Calculated properties

With r2SCAN with HSE06 band edges, we obtain for the La_Hg defect in monoclinic Cu₂HgIn₂S₅ in Cm (at the defect's most favorable μ limit) a defect formation energy at mid-gap of 1.47 eV.